Mn_Al at the Σ7 (321)[-111] STGB in CsCl-type NiAl, 1.09 solute atoms per nm² by r2SCAN + Landauer transport (remark: this method missed its lab check on pure metals' clean boundaries; what a magnetic solute adds depends strongly on the functional; may not be converged) → spin-up areal resistance 1.41 fΩ m², AR_↓ 1.67 fΩ m²
Mn at the Σ17 (530)[001] symmetric tilt grain boundary in bcc Mo, substituting for Mo, 3.46 solute atoms per nm² by LDA + Landauer transport (remark: the same calculation in r2SCAN missed its lab check on pure metals' clean boundaries; what a magnetic solute adds depends strongly on the functional; the functionals differ on the solute's moment; may not be converged; its magnetic state is unsure) → spin-up areal resistance 1.47 fΩ m², AR_↓ 1.47 fΩ m²
CsCl-type RuAl(110)–N–CsCl-type RuAl(110) junction with 12.7 N atoms per nm², listed from the bottom up, close-packed rows parallel by r2SCAN + Landauer transport (remark: this method missed its lab check on sharp joins of pure metals; an idealized interface; it has moments that may be an artifact; a lower structure may exist) → spin-up areal resistance 6.68 fΩ m², AR_↓ 5.80 fΩ m²